First-principles data

WAl8 (I4/mmm), +2% biaxial strain in the (001) plane
functional: HSE06 hybrid DFT
electronic DOS in a window of about ±0.2 eV centered on the Fermi energy: 0.406 states/eV per atom
energy relative to the unstrained structure: 6.152 meV per atom
mean in-plane stress (negative in compression): 2.744 GPa

Nb-W compound Nb11W (Immm)
functional: r²SCAN+SOC
electronic DOS in a window of about ±0.4 eV centered on the Fermi energy: 1.275 states/eV per atom

Mo-Ir compound Mo4Ir (I4/m)
functional: GGA-PBEsol
remark: without LO-TO splitting
highest optical phonon frequency at Γ: 235 cm-1

Ge2SeTe, sheet, +0.75% biaxial strain in its plane
functional: GGA-PBEsol
energy relative to the unstrained structure: 0.740 meV per atom
mean in-plane 2D stress (positive = tensile): 0.471 N/m

Fe-Ni-Al-Ga compound Fe2Ni12AlGa (I4/mmm)
functional: r2SCAN meta-GGA
electronic DOS in a window of about ±0.4 eV centered on the Fermi energy: 0.556 states/eV per atom
spin polarization P close to the Fermi level: -46.36 %
largest on-site spin moment: 3.138 μB

MgSc2O4 (magnesium scandium oxide) (Cmce), on the lattice of MgLu2O4
functional: r²SCAN0
calculated direct gap Eg,dir: 5.998 eV

Au-Ag-In compound Au3AgIn5 (I-4m2)
functional: PET-OMat-S (machine-learned potential)
bulk modulus B0: 54 GPa

Fe-Pt-Pd compound FePt6Pd (Pmm2)
functional: r2SCAN meta-GGA
net spin moment: 0.63 Bohr magnetons per atom

Cu2ZnTiS4 (I-4)
functional: HSE12s
calculated energy band gap: 2.06 eV

Al2CoFeIr2Ti2 (P-4m2)
functional: MACE-MPA-0 (machine-learned potential)
bulk modulus B0: 210 GPa

Ni3Se4 (nickel selenide) (R-3m)
functional: r²SCAN+rVV10
E_f: -0.28 eV atom⁻¹

La-Pd-Pb compound LaPd6Pb (P4/mmm)
functional: MACE-MPA-0 (machine-learned potential)
elastic stiffness coefficient c44: 49.02 GPa
Poisson's ratio from the Hill-averaged bulk and shear moduli: 0.342
longitudinal wave velocity of the polycrystalline aggregate: 3.934 km/s
transverse sound velocity vt of the polycrystalline aggregate: 1.926 km/s
elastic-constant Debye temperature TD: 244.6 K

Hf-Ta-Ag compound Hf5TaAg2 (P-4m2)
functional: DFT-LDA
calculated energy band gap: 0.00 eV

4H-SZn (P6_3mc)
functional: r2SCAN meta-GGA
directionally averaged hole effective mass (harmonic mean): 0.438 m₀
observed: SZn (phase not stated): hole mass 0.58 m_e (300 K, zincblende and wurtzite not distinguished)

As3BIn4Sb2 (R3m)
functional: PBEsol+D3
remark: doubtful: it includes the strain energy of another functional's geometry
E_f: 0.05 eV atom⁻¹

AsHRb2Sn (P2_1/m)
functional: GGA-PBEsol
GH: 8.40 GPa
isotropic Young's modulus in the Voigt–Reuss–Hill (VRH) scheme: 21.95 GPa
Poisson's ratio from the Hill-averaged bulk and shear moduli: 0.306
longitudinal wave velocity of the polycrystalline aggregate: 2.764 km/s
transverse sound velocity vt of the polycrystalline aggregate: 1.461 km/s